| crystal | space group | system | method | theoretical VBM–CBM gap [eV] | measured |
|---|---|---|---|---|---|
| As2O6Ra | P-31m, no. 162 | +0.8% [1-100] uniaxial strain | r²SCAN | 3.9 | - |
| C7Si5Ti2 | R3m, no. 160 | (0001) biaxial strain, ε = -2.25% | GW (G₀W₀@PBE) | 1.8 | - |
| Ag2GeO4Pb | I222, no. 23 | - | HSE | 1.9 | - |
| Au3BiTe4 | I4/mmm, no. 139 | in the In3BiTe4 lattice | HSE | 0.0 | - |
| TiPdGe | P-62m | +0.8% uniaxial strain along [0001] | HSE12s | 0.0 | - |
| GaPd6Zr | Amm2, no. 38 | (001) biaxial strain, ε = +1% | HSE | 0.0 | - |
| La2CdPtO6 | R-3 | +1.2% uniaxial strain along [1-100] | HSE | 3.4 | - |
| cadmium diarsenide | I4122, no. 98 | (110) biaxial strain, ε = -1% | WC | 0.4 | unstrained CdAs2 (I4122): band gap 1.0 eV (approximate value, crystalline) |